First-principles data

Within r2SCAN+rVV10, trigonal Mn2Ga2Se5 (space group P-3m1, #164) is found to have an exfoliation energy of 16.3 meV/Å² and an exfoliation energy without the dispersion term of 2.89 meV/Å².
Within r2SCAN+rVV10, monoclinic Zn3Ta2O8 (space group C2/c, #15) is found to have a density of 7.23 g/cm³, an energy above competing phases of 9 meV/atom and a cohesive energy of 5.86 eV/atom.
Within the study of a defect in HSE06 (in r2SCAN's lattice), Mn replacing In (MnIn) in bixbyite indium oxide is found to have a defect's donor level by HSE06, below the conduction-band bottom of 1.19 eV and a defect's deepest level by HSE06, from the nearer band edge of 1.19 eV.
Within DFT-r2SCAN, orthorhombic Y2GaGe2 (space group Immm, #71) is found to have a net moment of 0.00 μB/atom.